Simulation summary

Q: What does r²SCAN give for Cs3SbO4 (Imm2)?
A: The average electron effective mass is 0.44 m_e.

Task: estimate the GGA-PBEsol result for ordered CoGa0.2Al0.8 (P4/mmm).
Answer: bulk modulus B 196 GPa

Q: What does PBEsol+U give for delafossite CuScO2 (R-3m) (remark: doubtful)?
A: The harmonic average of the effective mass of holes over crystal directions is 1.329 m_e.

Q: What does MACE-MPA-0 (machine-learned potential) give for Pb3Te2Br2 (C2/m)?
A: The VRH shear modulus G is 7.84 GPa, the modulus of elasticity (Hill average) is 19.99 GPa, the VRH Poisson's ratio is 0.274, the polycrystalline P-wave velocity is 2.022 km s⁻¹, the S-wave velocity of the polycrystalline material is 1.128 km s⁻¹ and the Debye characteristic temperature from elastic data is 109.4 K.

Task: estimate the r²SCAN result for Sc4BSb2 (I4/mmm).
Answer: cell parameter a 4.558 angstrom, lattice constant c 14.84 angstrom, volumetric mass density 4.678 g/cc, avg. NN distance r_NN 2.492 angstrom, minimum distance from B to its nearest neighbors 2.279 angstrom and first-shell B bond distance (max.) 2.342 angstrom

Q: What does r²SCAN give for Ag2Al2SeS3 (C2/m) (remark: doubtful: it includes the strain energy of another functional's geometry)?
A: The formation energy from the elements is -0.75 eV/atom.

Q: What does r2SCAN+D4 give for Ag9Au intermetallic (P4/m)?
A: The average DOS within approximately ±0.2 eV of the Fermi level is 0.256 states/eV per atom.

Task: estimate the mBJ result for the sodium silver gallium selenide NaAgGa2Se4 (I-42m) (remark: doubtful).
Answer: harmonic average of the effective mass of holes over crystal directions 1.183 m_e